DFT results

Pb2Sn2S3Se (R-3m), [0001] axis strained by -4.5%, remaining dimensions unchanged
functional: DFT (PBEsol)
minimum optical phonon frequency ω_min at the Γ point (imaginary modes negative): 47.43 cm⁻¹

TaNbW3 (I4mm)
functional: r2SCAN meta-GGA
near-Fermi-level density of states (DOS, window half-width ≈ 0.2 eV): 0.489 states/eV per atom
orientationally averaged unscreened plasma frequency: 6.938 eV
in-plane Drude plasma frequency: 7.314 eV
Drude plasma energy ħω_p along the c axis: 6.117 eV
direction-averaged ρλ: 8.895 10⁻¹⁶ Ω m²
in-plane ρ_0 × λ (⊥ c): 7.942 10⁻¹⁶ Ω m²

La3Y3Zn3AlGa2 (Imm2)
functional: TM
remark: doubtful: it includes the strain energy of another functional's geometry
formation enthalpy: -0.42 eV per atom

Mg2Pb3S5 (R-3m), uniaxial [1-100] strain of -2%
functional: r2SCAN meta-GGA
minimum optical phonon frequency ω_min at the Γ point (imaginary modes negative): 36.52 cm⁻¹

Na2MgC2O6 (R-3m)
functional: HSE06 hybrid DFT
ρ: 2.682 g/cm3
nearest-neighbor distance averaged over all atoms: 1.594 Å
lattice constant a: 4.992 Å
unit-cell edge length c: 16.38 Å
mean Na-site bond distance (CN = 16): 2.843 Å
experiment: Na2MgC2O6 (R-3): density 2.729 g/cm³ (288 K)

Ag3Cu (Pm-3m)
functional: rev-vdW-DF2
remark: without LO-TO splitting
ω_max(Γ): 185 cm⁻¹

CsSrTlI6 (P312)
functional: HSE06 hybrid DFT
computed band gap E_g: 1.79 eV

TlInTe2 (I-4m2), on the lattice of CsInTe2
functional: HSE06 hybrid DFT
computed minimum direct band gap: 1.120 eV

AgAsCO (P21/m)
functional: r²SCAN+D3(BJ)
remark: without LO-TO splitting
ω_max(Γ): 1955 cm⁻¹

C (R-3m), +2.4% uniaxial strain along [0001]
functional: r2SCAN meta-GGA
computed band gap E_g: 0.00 eV
experiment: unstrained C (diamond, Fd-3m): band gap 5.5 eV (bulk)

GaAlB3N5 (R3m), at p = 20 GPa
functional: r2SCAN meta-GGA
minimum optical phonon frequency ω_min at the Γ point (imaginary modes negative): 122.0 cm⁻¹
mean κ_lat (T = 300 K): 90.64 W/(m·K)
in-plane (⊥ c) lattice thermal conductivity at room temperature: 120.7 W/(m·K)
κ_l,avg (300 K, no isotope scattering): 98.67 W/(m·K)

Ba4SeS2Te (Pmmm)
functional: DFT (PBEsol)
computed band gap E_g: 1.68 eV

RbBa2TlI6 (R3)
functional: DFT (PBEsol)
bulk modulus: 13 GPa

HfTaNbC3 (P3m1)
functional: DFT (PBEsol)
in-plane ρ_0 × λ (⊥ c): 10.47 10⁻¹⁶ Ω m²
out-of-plane (c-axis) ρλ product: 12.33 10⁻¹⁶ Ω m²
Poisson's ratio ν_H in the Hill approximation: 0.209
polycrystalline longitudinal sound velocity: 7.072 km/s
isotropic aggregate V_S: 4.288 km/s
Debye temperature Θ_D from the average sound velocity: 627.6 K

In5Ga2As3Sb4 (R3m)
functional: r²SCAN+SOC
remark: doubtful: it includes the strain energy of another functional's geometry
formation enthalpy: -0.26 eV per atom

Y2AgSi (Fm-3m)
functional: PET-OMAD-S (machine-learned potential)
G_VRH: 31.54 GPa
Young's modulus (Voigt–Reuss–Hill average): 83.42 GPa
stiffness matrix element C11: 104.8 GPa
stiffness matrix element C12: 65.18 GPa
stiffness matrix element C44: 43.03 GPa
Poisson's ratio ν_H in the Hill approximation: 0.323